| Formula | Symmetry | System | Method | Remark | Result |
|---|---|---|---|---|---|
| GeSeS | P21/c, no. 14 | - | Boltzmann equation in r2SCAN+D4 | - | off-diagonal fraction κ_OD/κ_L at 300 K (BTE, r2SCAN) 4.22 %; average lattice thermal conductivity at 300 K from the Boltzmann transport equation with r2SCAN 1.75 W/(m K); average frequency-normalised phonon broadening at 300 K from r2SCAN including dispersion interactions 1.4 %; smallest principal value of the lattice thermal conductivity tensor at 300 K from the Boltzmann transport equation with r²SCAN 0.58 W/(m K); r2SCAN+rVV10 anisotropy ratio (max/min) of the lattice thermal conductivity at 300 K 5.45 |
| Zn15Nd2Ge2 | R-3m, no. 166 | (12-32) surface plane | r2SCAN | - | surface energy per unit area 1.03 J/m^2 |
| NiAs-type TiSb | P63/mmc, no. 194 | - | r2SCAN+rVV10 | - | α_V/3 at 300 K (r2SCAN, full QHA) 8.8 ×10⁻⁶ K⁻¹; fraction of the positive contribution to thermal expansion canceled by modes with negative Grüneisen parameters at 300 K (r2SCAN) 5 % |
| AlGa3N4 | Pm, no. 6 | - | r2SCAN | - | r2SCAN phonon thermal conductivity in the a direction at 300 K from Boltzmann transport theory 126.68 W/(m K); κ_ph(300 K) parallel to b from the Peierls–Boltzmann equation at the r²SCAN level 164.84 W/(m K); c-axis lattice thermal conductivity at 300 K from the Boltzmann transport equation with r2SCAN 132.38 W/(m K); phonon mean-free-path at a normalised accumulated thermal conductivity of 0.5 at 300 K (Peierls–Boltzmann equation, r²SCAN) 610.5 nm; isotropic average of the lattice thermal conductivity tensor at 300 K without isotopic disorder (phonon Boltzmann equation, r2SCAN meta-GGA) 152.29 W/(m K); Γ_4ph/Γ_total of heat-carrying phonons at 300 K (r2SCAN, BTE) 3.0 % |
| Al3Fe2 | I4/mmm, no. 139 | - | r2SCAN | - | B_0 123 GPa |
| Fe3ZrSi2 | C2/m, no. 12 | - | r2SCAN | - | shear modulus of elasticity 75 GPa; Young's modulus E 193 GPa |
| Ca3Ga3TaSi2O14 | P321 | - | r2SCANh | - | magnetization M 0.00 μB/atom |
| Fe7Ni2 | P-3m1 | - | r2SCAN | - | atomic volume 11.6 Å³/atom |
| GaMg3Li6 | P21/m, no. 11 | - | r2SCAN | - | calculated VBM–CBM gap 0.00 eV |
| AlInAg2Se4 | I-4, no. 82 | - | r2SCAN | - | r2SCAN phonon thermal conductivity in the a direction at 300 K from Boltzmann transport theory 0.69 W/(m K); κ_ph(300 K) parallel to b from the Peierls–Boltzmann equation at the r²SCAN level 0.69 W/(m K); c-axis lattice thermal conductivity at 300 K from the Boltzmann transport equation with r2SCAN 0.60 W/(m K); phonon mean-free-path at a normalised accumulated thermal conductivity of 0.5 at 300 K (Peierls–Boltzmann equation, r²SCAN) 21.7 nm; isotropic average of the lattice thermal conductivity tensor at 300 K without isotopic disorder (phonon Boltzmann equation, r2SCAN meta-GGA) 0.66 W/(m K); Γ_4ph/Γ_total of heat-carrying phonons at 300 K (r2SCAN, BTE) 35.9 % |
| AlCa3 | Pnma, no. 62 | - | r2SCAN | the magnetic order is undecided | maximum on-site magnetic moment 0.09 μB; net magnetization 0.08 T; absolute value of the spin polarization at E_F 64 % |
| Pd7Ga | Fm-3m | - | r2SCAN with the coupling to phonons | - | γ (r2SCAN, with SOC correction if any) 37.61 mJ/(mol K²) |
| Ag2HfTe3 | C2/m | - | r2SCAN | - | r2SCAN phonon thermal conductivity in the a direction at 300 K from Boltzmann transport theory 0.76 W/(m K); κ_ph(300 K) parallel to b from the Peierls–Boltzmann equation at the r²SCAN level 1.02 W/(m K); c-axis lattice thermal conductivity at 300 K from the Boltzmann transport equation with r2SCAN 0.62 W/(m K); phonon mean-free-path at a normalised accumulated thermal conductivity of 0.5 at 300 K (Peierls–Boltzmann equation, r²SCAN) 38.5 nm; isotropic average of the lattice thermal conductivity tensor at 300 K without isotopic disorder (phonon Boltzmann equation, r2SCAN meta-GGA) 0.81 W/(m K); Γ_4ph/Γ_total of heat-carrying phonons at 300 K (r2SCAN, BTE) 19.0 % |
| MoCr4 | I4/m | - | r2SCAN | - | formation enthalpy 0.10 eV per atom |
| LiSiS2 | P2/c, no. 13 | bands: hse06, direction: fastest, kelvin: 300, field: 100, length: 50 | ensemble Monte Carlo (on r2SCAN's valleys corrected by HSE06) | with couplings borrowed from higher states | peak electron drift velocity 0.54 10⁷ cm/s; field strength at which the electron drift velocity rises to 90% of its maximum 1500 kV/cm; electron drift velocity v_d at E = 100 kV/cm 0.08 10⁷ cm/s; average carrier energy for electrons under a 100 kV/cm applied field 0.041 eV; average electron velocity over the first 50 nm at 100 kV/cm 0.0759 10⁷ cm/s; μ_e along the field (Monte Carlo) 8 cm²/(V s) |
| Co6Fe5Ge | Immm, no. 71 | - | r2SCAN | - | B_0 197 GPa |